DFT results

formula  space group  case  theory  remark  result
adsorbate-free Mo(110)  -  etch step NF3(g) → F (on 3 Mo) + NF2 (on 1 Mo) (NF3 breaking its N-F bond), 1.12 nm² surface cell  r²SCAN+rVV10  not checked against measurements  activation barrier relative to the adsorbed state 0.04 eV; apparent activation barrier relative to the separated reactants -0.46 eV; energy barrier for the back reaction 3.98 eV; E_a,overall (largest rise from any state to a later one) 0.04 eV
clean NiAl(110) slab  -  surface Ni atom (bonded to H, 6 Al and 4 Ni; 0.1 Å below the adsorbate-free surface's top heavy atom; one of 2 alike) beside adsorbed atomic H, surface coverage 1.08 nm⁻²  PBEsol ΔSCF on r²SCAN+rVV10 geometries  its lab check passed, but had no case like this  binding energy of the Ni 2p3/2 photoemission line (zero at the Fermi level, calibrated using one measured line) 852.72 eV; Ni 2p3/2 binding energy shift relative to the substrate peak -0.15 eV
the gas-phase dissociative electron attachment e⁻ + MoF(OH) → MoF + OH⁻  -  -  CCSD(T)//ωB97X-D3(BJ)  not checked against measurements  E_th (thermochemical, 0 K) 2.45 eV
(benzene)(1,3-cyclohexadiene)ruthenium adsorbed on amorphous Al2O3 with 7.2 OH per nm²  -  undissociated, 0.90 molecules/nm²  ωB97M-V//r²SCAN+rVV10  not checked against measurements; one small patch, and a learned potential made the glass; the surface is metastable, as it has a lower form  adsorption energy E_ads (negative = exothermic) -1.10 eV
gaseous AsH2(SiH3)  -  name: (silyl)arsine  ωB97X-D3(BJ)  -  Hirshfeld charge of the arsenic atom 0.00 e; Hirshfeld atomic charge of each terminal H bound to the As centre -0.01 e; Hirshfeld group charge q(silyl) 0.01 e
TiN(111) with 1 ML O on the next N sites, H on 1/3 of the O, and adsorbed ZrCl4  -  undissociated, 1.08 molecules/nm²  vdW-DF2  an idealized termination  shortest Zr-O bond length between adsorbate and surface 2.10 Å
zincblende GeSi  F-43m, no. 216  O on the Ge site (O_Ge)  r²SCAN  -  unpaired-spin count for q = 0 0.0; unpaired-spin count for q = -1 1; O local moment for q = -1 (PAW sphere) 0.01 Bohr magnetons
a-In–Ga–Zn–O with cation ratio In:Ga:Zn = 1:3:2  -  hydroxyl's O at interstitial H (charge +1)  r²SCAN with a full core hole  such values missed their lab check; a learned potential made the glass  O K-edge XAS onset energy averaged over 16 sites (at a cross section of 0.25 Mb, broadened by 1 eV, aligned to the experimental ZnO peak) 533.61 eV; lowest site-resolved O K-edge NEXAFS onset (16 sites, threshold of 0.25 Mb, spectra broadened by 1 eV and calibrated to the experimental peak of ZnO) 533.09 eV; max E_onset of the O K edge (16 sites, σ_abs = 0.25 Mb, broadening 1 eV, aligned to exp. ZnO peak) 534.36 eV; variability (1 SD) of the O K-edge absorption threshold across 16 sites 0.40 eV; O K-edge XAS centroid (528–548 eV, 1 eV broadening, calibrated to the measured ZnO peak, averaged over 16 sites) 539.44 eV; O K-edge NEXAFS centroid position over 528–548 eV, lowest among 16 sites, after broadening by 1 eV and aligning to the peak measured for ZnO 539.06 eV
the aqueous cleavage of the Si-O bond of SiF3-OSi(OH)3 (a cluster model of SiO2) by water (helped by NH4⁺)  -  3 further explicit waters, etchant at 1 mol/L, associative path  PBE0-D3(BJ)/SMD//B3LYP-D4  this method missed its lab check; the change with temperature is unreliable  common logarithm of the transition-state theory (TST) rate per bond per second in 1 molar etchant at 80 °C 4.8
HCN(a) → CH(a) + N(a) on the Si-terminated (111) face of NiSi2  -  -  rev-vdW-DF2  this method missed its lab check; only an estimate, as no saddle converged  barrier height from the adsorbed reactant to the transition state 2.11 eV; transition-state energy relative to the gas-phase reactant 1.28 eV
6-atom Pd nanocluster on adsorbate-free beta-Mo2N(001)  -  lowest-energy geometry found, no chemical reaction with the support  r²SCAN+rVV10  this method missed its lab check; the slab's magnetism may be an artefact  energy released per atom when isolated adatoms aggregate into the cluster (positive if exothermic) -0.04 eV; ΔE for detaching one adatom to infinite separation on the surface -0.64 eV; mean adsorption energy per atom relative to free atoms (positive = exothermic) 4.35 eV; dissociation energy into adsorbed 3-atom and 3-atom clusters 0.79 eV
antipolar orthorhombic (Pbca) ZrO2 co-doped with 12.5 cat.% In and 12.5 cat.% Nb  -  zero pressure, one Zr24In4Nb4O64 SQS  r²SCAN+rVV10  -  effective coordination of In atoms 6.8; average length of bonds to In 2.205 Å; effective coordination of Zr atoms 6.8; average length of bonds to Zr 2.147 Å; effective coordination of Nb atoms 6.6; average length of bonds to Nb 2.047 Å
orthorhombic NiP  Pbca, no. 61  -  r²SCAN+rVV10//rev-vdW-DF2  not checked against measurements  enthalpy of formation (from solid Ni and black phosphorus) -0.5 eV per atom
amorphous Si3N4 with 4.3 NH2 and 4.3 NH per nm²  -  etch step (*N)SiF3 + HF(g) + NH3(g) → *NH + NH3(g) + SiF4(g) (HF breaking the last Si-N back bond, with NH3 as the proton's relay; once the site has reacted with 2 HF; the site also has a dative bond to *NH2), at the Si that starts bonded to F at 1.61, F at 1.61, F at 1.63, N at 1.73 and N at 2.15 Å, whose 1.73 Å bond breaks, 1.16 nm² cell  HSE06-D3(BJ)//r²SCAN+rVV10  one patch of a glass that a learned potential made; one site of one small amorphous model; the surface is metastable, as it has a lower form  calculated band gap of the thin slab before the reaction step, including surface states 4.64 eV; E_HOMO (slab, before reaction, vs. vacuum) -5.59 eV; energy of the lowest unoccupied state of the initial slab, referenced to vacuum -0.95 eV
SiO2 on Si(111)  -  O atom (bonded to 2 Si at 1.60 Å with an angle of 134°; 3.0 Å from the defect's centre; 5.2 Å into the amorphous SiO2 from the interface) at interstitial H (charge -1; 6.0 Å into the amorphous SiO2 from the interface) in a stack  HSE06 ΔSCF  atoms' shifts narrowly missed their lab check; one small model of the interface  oxygen 1s binding energy minus its average over the interior of the amorphous SiO2 lacking the defect -0.84 eV
the seventh intermediate in the aqueous cleavage of the Si-N bond of SiF3-NHSiH3 (a cluster model of silicon nitride) by water (helped by H2PO4⁻)  -  3 further explicit waters, etchant at 1 mol/L, associative path; at this point: adduct  B3LYP-D4/C-PCM  -  d(Si–N) for the bond to the leaving group 1.999 Å
Pca2₁ Hf0.5Zr0.5O2  -  in-plane lattice fixed to the polar phase's (001) plane at -2% biaxial strain, most stable orientation of this phase, one Hf16Zr16O64 special quasirandom structure  HSE06 on r²SCAN+rVV10 geometries  not checked against measurements  shift of the highest occupied level from its position in the polar Pca2_1 film, using anion alignment -0.04 eV; CBO with respect to the polar Pca21 film, aligned at the anions -0.11 eV
amorphous Cu50Ta50  -  without spin polarization  r²SCAN  not checked against measurements; a learned potential made the glass  mass density 13.54 g/cc; density of states at the Fermi level 0.66 states/(eV atom)
Si-I  -  Bi–F complex (Bi_Si–F_i), charge 0, atom: Bi with 4 Si at 2.62 to 2.75 Å, part of the defect  HSE06 ΔSCF on r²SCAN geometries  such values missed their lab check, which had only other elements; one k-point can split like atoms by about 0.3 eV; the frozen core may make Bi's shifts too large  Bi 4f core-level shift with respect to Bi_Si in the +1 charge state -0.64 eV
transition state of the gas-phase ligand exchange IrF6 + SiH3N(CH3)2 → Ir(N(CH3)2)F5 + SiH3F  -  via the spin-doublet route  ωB97X-D3(BJ)  -  d(Si–F) of the forming bond 1.80 Å; MBO of the forming Si–F bond 0.60
CH2NH2* → CH2NH* + H* on the Si-terminated tetragonal WSi2(112) surface  -  -  RPBE//rev-vdW-DF2  not checked against measurements  reaction energy relative to isolated adsorbed species, without coadsorbate interactions -0.23 eV
interstitial H in amorphous Ga-Zn oxide (Ga:Zn = 5:1)  -  174-atom sample no. 6  HISS  a learned potential made the glass; the activation energy is too high, to judge by measurements  percolation threshold energy for long-range hopping above the most stable site, charge state +1 2.13 eV
gas-phase reaction SnCl3(OMe) → SnCl3 + OMe  -  -  ωB97M(2)//PBE0-D3(BJ)  not checked against measurements  bond dissociation enthalpy at 298 K 308.8 kJ mol⁻¹
hexagonal InTaSe2  P-6m2, no. 187  r²SCAN geometry  PBEsol + Boltzmann transport with a constant mean free path  the same calculation in r2SCAN missed its lab check; the lattice has imaginary phonons at 295 K in one or more functionals; a component's sign depends on the scattering that is assumed  ordinary R_H at 295 K (H ∥ a, low-field limit, negative if electron-like) 7.63 ×10⁻¹⁰ m³/C; ordinary Hall resistivity per unit field ρ_H/B at 295 K for weak B along c (negative for electron-like conduction) -0.495 ×10⁻¹⁰ m³/C; direction-averaged ordinary low-field Hall coefficient R_H at 295 K (negative for electrons) 4.92 ×10⁻¹⁰ m³/C